Within DFT (r2SCAN), monoclinic CGe₂W₂Y₂ (C2/m) is found to have a zz component of the Y electric-field-gradient tensor in its principal axis system of 2.57 ×10²¹ V/m², an EFG asymmetry parameter η at the Y site of 0.11, a zz component of the W electric-field-gradient tensor in its principal axis system of -30.9 ×10²¹ V/m², an EFG asymmetry parameter η at the W site of 0.02, a zz component of the Ge electric-field-gradient tensor in its principal axis system of 8.79 ×10²¹ V/m² and an EFG asymmetry parameter η at the Ge site of 0.48.